Simulation summary

[GGA-PBEsol] orthorhombic ordered NiGe0.5Si0.5(010) surface (Pmc21, no. 26), 11.5 Å thick film (remark: doubtful: it includes the strain energy of another functional's geometry): γ_surf = 2.37 J/m^2
[PBE+D3(BJ)] hexagonal Cs2GeCS(11-20) surface (P-6m2, no. 187), 3.6 Å thick film (remark: doubtful: it includes the strain energy of another functional's geometry): γ_surf = 0.06 J/m^2